crystal; symmetry; system; theory; remark; result
Au3CuNi2Sn6; P-31m; zinc substituting for gold (Zn_Au) (next to 2 Ni and 6 Sn), 1 out of 9; BEEF-vdW; -; electronic density of states near the Fermi level (within about 0.4 eV) 0.449 states/eV per atom
NZnZr3; Cmcm; -; r2SCAN+rVV10; -; electronic density of states near the Fermi level (within about 0.2 eV) 0.649 states/eV per atom
Cl4MgTl2; C2/m; (100)-oriented surface, thickness t = 11.6 Å; HISS; -; ionization energy 7.35 eV
AgGe2Hf; P4/nmm; -; r²SCAN; -; formation energy per atom -0.28 eV atom⁻¹
Si3TiWZr3; P-6c2; neutral interstitial zirconium (Zr_i), 32-atom simulation cell, with respect to the elemental phases; GGA-PBEsol; -; formation enthalpy 3.67 eV
As2Ge3Sb; C2/m; -; r2SCAN+D3(BJ); -; cell volume per atom 24.8 Å³/atom
BaGa6Mg2; Immm; -; GGA-PBEsol; -; bulk modulus B_0 49 GPa
YScRuAg; P4mm; -; PET-OMat-S (machine-learned potential); -; cell volume per atom 20.3 Å³/atom
CuGeTa; Pnma; -; HSE06; doubtful: it includes the strain energy of another functional's geometry; formation energy per atom -0.25 eV atom⁻¹
CaAg2; Imma; -; optB88-vdW; -; electronic density of states near the Fermi level (within about 0.4 eV) 0.412 states/eV per atom
AlPd2Zr3; P4/mmm; tantalum substituting for zirconium (Ta_Zr) (next to 4 Al, 4 Pd and 4 Zr), 1 out of 12; HSE06; -; energy of substitution 0.81 eV
CrHfN3Ti; P3m1; neutral titanium-site vacancy (V_Ti), cell size N_atoms = 24; r²SCAN; not the ground state; "electronic density of states near the Fermi level (within about 0.4 eV) 0.213 states/eV per atom; spin polarisation of the electronic states near the Fermi level -6.20 %; net spin magnetisation per cell 10.89 μ_B; largest local spin magnetic moment μ_spin 2.483 μ_B"
Si4C3Sn; R3m; (11-20) surface, 8.3 Å film; PET-OMat-S (machine-learned potential); -; γ_surf 1.20 J/m2
O6RuTeTl; P312; (11-20)-oriented surface, thickness t = 7.9 Å; GGA-PBEsol; -; workfunction 5.83 eV
AuCa2Ge2; C2/m; -; PET-MAD-S 1.6 (machine-learned potential); -; "isotropic shear modulus μ (Hill approximation) 34.40 GPa; Hill-averaged Young's modulus 85.57 GPa; Voigt-Reuss-Hill Poisson ratio ν_VRH 0.244; polycrystalline longitudinal sound velocity 4.064 km s⁻¹; transverse acoustic velocity v_T in polycrystalline form 2.365 km s⁻¹; Debye temperature Θ_D from the average sound velocity 275.4 K"
N3RuTa2; P-62m; (10-10)-oriented surface, thickness t = 17.7 Å; WC; -; theoretical band gap 0.00 eV